Computed values

## KMnScSe₃ (potassium manganese scandium selenide) (space group No. 63)
r2SCAN+rVV10 results
E<sub>form</sub>: -1.55 eV/atom

## hexagonal W<sub>5</sub>CoC<sub>6</sub> (tungsten cobalt carbide) (space group No. 189), without spin polarization
DFT (r2SCAN) results
E<sub>form</sub>: 0.10 eV/atom

## tetragonal TlSiTe<sub>2</sub> (space group No. 121)
DFT (r2SCAN) results
E<sub>form</sub>: -0.20 eV/atom

## tetragonal Tl<sub>4</sub>Ge<sub>3</sub>Br<sub>12</sub> (space group No. 139)
HSEsol results
E<sub>form</sub>: -0.63 eV/atom

## hexagonal CaEu<sub>2</sub>H<sub>6</sub> (calcium europium hydride) (space group No. 174)
DFT (r2SCAN) results
E<sub>form</sub>: -0.67 eV/atom

## Ti2CoGa (space group Fm-3m)
DFT (r2SCAN) results
E<sub>form</sub>: -0.45 eV/atom

## cubic double perovskite Ba<sub>2</sub>CaMoO<sub>6</sub>
r2SCAN+rVV10 results
E<sub>form</sub>: -3.02 eV/atom

## tetragonal SrRu<sub>2</sub>P<sub>2</sub> (strontium ruthenium phosphide) (space group No. 139)
DFT (PBEsol) results
E<sub>form</sub>: -0.96 eV/atom

## tetragonal Cu<sub>2</sub>CdSiS<sub>4</sub> (space group No. 121)
HSEsol results
E<sub>form</sub>: -0.68 eV/atom

## tetragonal TiNi<sub>6</sub>Sb (titanium nickel antimonide) (space group No. 123)
DFT (r2SCAN) results
E<sub>form</sub>: -0.27 eV/atom

## Tl3TaS4 (space group I-43m)
HSEsol results
E<sub>form</sub>: -0.71 eV/atom

## ScFeCo (space group P4122)
DFT (PBE) results
E<sub>form</sub>: -0.33 eV/atom

## rhombohedral Tl<sub>2</sub>Pb<sub>2</sub>Se<sub>3</sub> (thallium lead selenide) (space group No. 166)
r2SCAN+rVV10 results
E<sub>form</sub>: -0.56 eV/atom

## monoclinic Na<sub>2</sub>GeRuO<sub>6</sub> (space group No. 15)
DFT (r2SCAN) results
E<sub>form</sub>: -1.51 eV/atom

## orthorhombic intermetallic CaZn (space group No. 63)
DFT (PBE) results
E<sub>form</sub>: -0.25 eV/atom

## AlSO₂Cl₃ (space group No. 2)
r2SCAN+D4 results
E<sub>form</sub>: -1.56 eV/atom